Calculated properties

Task: estimate the HSE06 result for the Sr-Cu-Sn compound SrCu₂Sn₂ (C2/m, monoclinic).
Answer: density of states within about 0.2 eV of the Fermi energy 0.312 states/eV per atom

Task: estimate the LDA result for TiS (P-6m2) (+1.5% shear strain between [1-100] and [0001]).
Answer: calculated electronic band gap 0.0 eV

Q: What does PBEsol give for potassium scandium oxide (KScO₂) (P6₃/mmc, hexagonal) (remark: without LO-TO splitting)?
A: The ω_max(Γ) is 596 1/cm.

Task: estimate the r2SCAN result for ZrTiV2S8 (C2/m).
Answer: density of states within about 0.4 eV of the Fermi energy 0.398 states/eV per atom, spin polarization near the Fermi level 81.31 % and maximum local spin moment 1.211 μ_B

Task: estimate the PBEsol result for Sr2LaFe2RuO9 (P-3m1).
Answer: calculated electronic band gap 0.0 eV

Q: What does r2SCAN+rVV10 give for HgCu₂SiS₄ (Pc, monoclinic)?
A: The orientationally averaged effective hole mass (harmonic average) is 0.580 m₀.

Q: What does PET-OMAD-S (machine-learned potential) give for Zn₂Cd₂STe₃ (Pmm2, orthorhombic)?
A: The Hill-averaged shear modulus G_H is 18.66 GPa, the polycrystalline Young's modulus (Hill) is 49.60 GPa, the isotropic Poisson ratio (VRH) is 0.329, the longitudinal acoustic velocity (polycrystalline average) is 3.612 km/s, the shear sound speed (polycrystalline) is 1.824 km/s and the Debye characteristic temperature from elastic data is 199.3 K.

Q: What does RS-DDH+SOC give for potassium zinc antimonide (KZnSb) (P6₃/mmc, hexagonal)?
A: The calculated minimum direct band gap is 1.034 eV.